According to HSE06 on r2SCAN+rVV10 geometries, polar orthorhombic (Pca21) Hf0.5Zr0.5O2 with Zn on 3.12% of the cation sites and compensating vacancies on 1.56% of the O sites (stress-free, one quasi-random Zr16Hf15ZnO63 cell, uniform polarization reversal with the polar and spacer layers swapping roles) (remark: not checked against measurements; may be too low, as this method's own top may lie elsewhere; another path to the same state is lower) has a polarization reversal barrier of 56.1 meV per formula unit.